When HfCl4 on a-HfO2 with 6.7 F per nm² (adsorbed as the whole molecule, 0.84 per square nanometre) is calculated with r2SCAN+rVV10 (remark: one small patch, and a learned potential made the glass; the surface is metastable, as it has a lower form; a bond of the surface opens), the sum of the net atomic Bader charges over the adsorbate is 0.00 e and the VL shift upon adsorption is 0.76 eV. When adsorbed BH3 on β-Si3N4(0001) with surface densities of 6.0 nm⁻² NH2 and 6.0 nm⁻² NH (adsorbed as the whole molecule, 0.67 per square nanometre) is calculated with r2SCAN+rVV10, the sum of the net atomic Bader charges over the adsorbate is -0.07 e and the VL shift upon adsorption is 0.84 eV. When NF3 on the 2×1 reconstructed Ge(100) surface terminated by one H per dimer atom (adsorbed as the whole molecule, 0.78 per square nanometre) is calculated with r2SCAN+rVV10 (remark: at best metastable, as a reacted form is lower in r2SCAN+rVV10), the sum of the net atomic Bader charges over the adsorbate is -0.04 e and the VL shift upon adsorption is -0.03 eV. When adsorbed NO on bare Ir(111) (adsorbed as the whole molecule, 0.98 per square nanometre) is calculated with r2SCAN+rVV10, the sum of the net atomic Bader charges over the adsorbate is -0.55 e, the work function change upon adsorption is 0.17 eV and the magnitude of the net Hirshfeld spin moment on the adsorbate is 0.00 μ_B. When Mo(CH3)Cl adsorbed on the Mo (110) facet is calculated with rev-vdW-DF2, the Bader net charge Q_ads is -0.58 e, the work-function difference between the surface with and without the adsorbate, one adsorbate per 1.12 nm² is -0.34 eV and the maximum harmonic vibrational wavenumber of the adsorbate is 2948 cm⁻¹. We ran rev-vdW-DF2 on CH3N(CH2)CHCH(CH3)O adsorbed on Si-terminated NiSi2(111) and found that its Bader net charge Q_ads is -1.53 e, its work-function difference between the surface with and without the adsorbate, one adsorbate per 1.15 nm² is -0.85 eV and its maximum harmonic vibrational wavenumber of the adsorbate is 3028 cm⁻¹. We ran r2SCAN+rVV10 on O3 adsorbed on fluorinated β-Ga2O3(010), with 2.9 terminal F and 8.7 bridging F per nm² (coverage 0.73 per nm², intact) (remark: the surface is metastable, as it has a lower form) and found that its sum of the net atomic Bader charges over the adsorbate is 0.07 e and its VL shift upon adsorption is -0.42 eV. When Al(C2H5)3 adsorbed on Al-terminated RuAl(100) precovered with 1.9 tmm per nm² (1.07 nm² cell, tmm: trimethylenemethane) is calculated with rev-vdW-DF2, the Bader net charge Q_ads is -0.36 e, the adsorption-induced work function change is -0.15 eV and the maximum harmonic vibrational wavenumber of the adsorbate is 3010 cm⁻¹. When CCHCHCHCC on Si-terminated TiSi(210) (b < c < a setting) is calculated with rev-vdW-DF2, the Bader net charge Q_ads is -3.05 e, the work-function difference between the surface with and without the adsorbate, one adsorbate per 0.97 nm² is -0.18 eV and the maximum harmonic vibrational wavenumber of the adsorbate is 3060 cm⁻¹. When atomic H adsorbed on Ru(0001) precovered with 1.9 chd per nm² (1.59 nm² cell, chd: 1,3-cyclohexadiene) is calculated with rev-vdW-DF2, the Bader net charge Q_ads is -0.28 e, the adsorption-induced work function change is -0.05 eV and the maximum harmonic vibrational wavenumber of the adsorbate is 1108 cm⁻¹. We ran r2SCAN+rVV10 on SiMe3(NEt2) adsorbed on amorphous SiO2 with 4.1 Si-CH3 per nm² (coverage 0.69 per nm², intact) (remark: one small patch, and a learned potential made the glass) and found that its sum of the net atomic Bader charges over the adsorbate is 0.02 e and its VL shift upon adsorption is 0.08 eV. We ran r2SCAN+rVV10 on MoO2Cl2 adsorbed on bare hexagonal La2O3(0001) (coverage 0.83 per nm², intact) and found that its sum of the net atomic Bader charges over the adsorbate is -0.38 e and its VL shift upon adsorption is 1.24 eV.